DFT results

Within optB88-vdW//rev-vdW-DF2, an adlayer of tmeda on Al-terminated Ni2Al3(10-11) (1.93 nm² cell, tmeda: tetramethylethylenediamine) (remark: not checked against measurements) is found to have an adsorption energy per adsorbate averaged over the adlayer, 0.5 per square nanometre, negative if bound of -1.77 eV, an adsorption energy per adsorbate averaged over the adlayer, 1.0 per square nanometre, negative if bound of -1.69 eV, an adsorption energy per adsorbate averaged over the adlayer, 1.6 per square nanometre, negative if bound of -1.53 eV and an adsorption energy per adsorbate averaged over the adlayer, 2.1 per square nanometre, negative if bound of -1.40 eV.
Within r2SCAN+rVV10//rev-vdW-DF2, NH3/Ir(100) (1.19 nm² surface supercell) (remark: at best metastable in rev-vdW-DF2; a forced packing, past saturation) is found to have an adsorption energy per adsorbate averaged over the adlayer, 8.4 per square nanometre, negative if bound of -0.64 eV.
Within optB88-vdW//rev-vdW-DF2, an adlayer of CO on Al-terminated D023-ZrAl3(110) (1.47 nm² cell) (remark: not checked against measurements) is found to have an adsorption energy per adsorbate averaged over the adlayer, 12.2 per square nanometre, negative if bound of -0.72 eV.
Within rev-vdW-DF2, AlCl-covered Al/Ru-terminated RuAl(110) (1.01 nm² surface supercell) (remark: not checked against measurements) is found to have an adsorption energy per adsorbate averaged over the adlayer, 1.0 per square nanometre, negative if bound of -3.02 eV, an adsorption energy per adsorbate averaged over the adlayer, 7.9 per square nanometre, negative if bound of -3.44 eV, an adsorption energy per adsorbate averaged over the adlayer, 8.9 per square nanometre, negative if bound of -3.31 eV, an adsorption energy per adsorbate averaged over the adlayer, 9.9 per square nanometre, negative if bound of -3.18 eV, an adsorption energy per adsorbate averaged over the adlayer, 10.9 per square nanometre, negative if bound of -2.92 eV and an adsorption energy per adsorbate averaged over the adlayer, 11.8 per square nanometre, negative if bound of -2.70 eV.
an adsorbed 1,5-COD layer on Rh(100) (1.16 nm² cell, cod: 1,5-cyclooctadiene) was studied in rev-vdW-DF2 (remark: not checked against measurements), where its adsorption energy per adsorbate averaged over the adlayer, 0.9 per square nanometre, negative if bound equals -2.36 eV, its adsorption energy per adsorbate averaged over the adlayer, 1.7 per square nanometre, negative if bound equals -2.33 eV and its adsorption energy per adsorbate averaged over the adlayer, 3.4 per square nanometre, negative if bound equals -1.82 eV.
an adlayer of tmeda on Al-terminated NiAl(100) (1.49 nm² cell, tmeda: tetramethylethylenediamine) was studied in r2SCAN+rVV10//rev-vdW-DF2 (remark: not checked against measurements; lies above a mixture of thinner and denser layers in rev-vdW-DF2), where its adsorption energy per adsorbate averaged over the adlayer, 2.0 per square nanometre, negative if bound equals -1.39 eV.